wurtzite AlN alloyed with Si at 2.08% of the metal sites and C at 2.08% of the non-metal sites, unstressed, disorder represented by a single Al47SiCN47 quasirandom cell / HSE06 hybrid DFT / ε_11^S (static, ⊥ c): 7.80 / ε_33^S (static): 9.26
wurtzite BeO (P63mc), Ni in an interstitial position / DD-RSH-CAM (remark: a lower state may be missing; this method missed its lab check on levels) / PL band width W(300 K) for hole capture by the +1 state: 0.98 eV